At the r²SCAN level, Sn2SrAs2 (space group R-3m, No. 166) shows a ρ of 5.63 g/cm³, an energy relative to competing phases of -26 meV atom⁻¹, a cohesive energy per atom of 3.44 eV per atom and a density of states at the Fermi energy of 0.01 per eV per atom.
At the r²SCAN level, Pd3K (space group Pm-3m, No. 221) shows a magnetization M of 0.2 μB/atom.
At the r2SCAN+rVV10 level, RbBaBi (space group Pnma) shows a ΔHf of -0.8 eV per atom.
According to r2SCAN+rVV10, Y3Bi5Se12 (space group Cm) has a ΔHf of -1.1 eV per atom.
At the r2SCAN+rVV10 level, Zr2YTlS6 (space group P63/mcm, No. 193) shows a mean atomic volume of 28 Å^3/atom.
According to r2SCAN+rVV10, Na2SBr6 (space group R-3, No. 148) has a ΔHf of -0.8 eV per atom.
According to r2SCAN+rVV10, Mg3SbAs (space group Pnma, No. 62) has a calculated band gap Eg of 0.6 eV.
According to PBEsol+DMFT at 600 K with a fixed double counting, paramagnetic, CoMgLa2O6 (space group P21/c, No. 14) (double counting: fixed, kelvin: 600) has a largest persistent on-site moment along one axis in the paramagnetic DMFT solution of 1.0 μB and a maximum DMFT instantaneous local moment √⟨m_z²⟩ of 1.54 μB.